HSE gives Hf4AlP(101) surface (space group P4/mcc) (slab thickness = 4.1 Å) an E_vac − EF of 3.76 eV.
TASK predicts that ordered Rb0.5Na2.5As(010) surface (space group Immm) (slab thickness = 8.9 Å) has a calculated minimum direct band gap of 1.310 eV.
HSE gives VAlO3(010) surface (space group P2_1/m) (slab thickness = 12.2 Å) (remark: not the ground state) a calculated Eg of 2.57 eV.
r²SCAN predicts that Ca2Cu3Ge(10-10) surface (space group P6_3/mmc) (slab thickness = 4.6 Å) has a surface energy of 0.85 J/m².